Computed values

formula	symmetry	system	theory	result	observed
wurtzite AlAs	P63mc	-	HSE06	calculated band gap 2.43 eV	AlAs (F-43m): band gap = 2.16 eV (approximate)
Ti3W3C5	Cm	-	LDA	density of states within about 0.4 eV of the Fermi level 0.353 states/eV per atom	-
Hf2Sn2S3Se5	Cm	sheet, 1 layer	rev-vdW-DF2	calculated band gap 0.94 eV	-
half-Heusler MnPtSb	-	neutral Pt on the Sb site (PtSb), 24-atom supercell	PBEsol	density of states within about 0.4 eV of the Fermi level 0.435 states/eV per atom; spin polarisation near the Fermi level 12.73 %; net spin moment of the cell 31.89 μB; largest spin moment on one atom 3.797 μB	-